First-principles data

| formula | case | theory | remark | areal density of contacts between oxygen in the film and molybdenum in the electrode [per nm²] | length of the shortest contact between oxygen in the film and molybdenum in the electrode [Å] | mean contact distance d(O_film–Mo_electrode) [Å] | areal density of contacts between zirconium in the film and molybdenum in the electrode [per nm²] | length of the shortest contact between zirconium in the film and molybdenum in the electrode [Å] | mean contact distance d(Zr_film–Mo_electrode) [Å] |
|---|---|---|---|---|---|---|---|---|---|
| (001)-oriented polar orthorhombic Hf$_{0.5}$Zr$_{0.5}$O$_{2}$ (space group Pca2_1) between short-circuited (110)-oriented molybdenum electrodes | 8 cation planes thick, ordered alloy, bcc Mo strained to fit the film, abrupt single-domain model, polarization counted from cubic fluorite, with 1/6 O removed for each outermost cation at its top interface, polarized toward the top interface, at the interface that the polarization points away from | r²SCAN+rVV10 | not checked against measurements | 18.9 | 2.07 | 2.18 | 13.9 | 2.94 | 3.41 |
| (001)-oriented polar orthorhombic ZrO$_{2}$ (space group Pca2_1) between short-circuited (110)-oriented molybdenum electrodes | 6 cation planes thick, bcc Mo strained to fit the film, abrupt single-domain model, polarization counted from cubic fluorite, at the interface that the polarization points away from | r²SCAN+rVV10 | not checked against measurements | 18.8 | 2.06 | 2.18 | 26.3 | 2.94 | 3.42 |